Within HSE06, monoclinic Ba4WO7 (P2_1) is found to have a calculated band gap of 4.21 eV.

monoclinic K3TbBr6 (P2_1/c) was studied in HSE06 (remark: 4f levels left out), where its calculated band gap equals 5.85 eV.

Within HSE06, tetragonal NaBeAsO4 (I-4) is found to have a calculated band gap of 6.48 eV.

tetragonal Sr4SiSe2 (I-42d) was studied in r²SCAN, where its calculated band gap equals 1.25 eV.

Within HSE06, tetragonal SnAsBr (I4_1/a) is found to have a calculated band gap of 1.49 eV.

Within r²SCAN, orthorhombic CoSi (Pnma) is found to have a calculated band gap of 0.10 eV.

Within r²SCAN, monoclinic LuSiO2(BO3) (P2_1/c) is found to have a calculated band gap of 5.81 eV.

Within HSE06, Pb35Bi2Ti11O72 (Pm) is found to have a calculated band gap of 1.04 eV.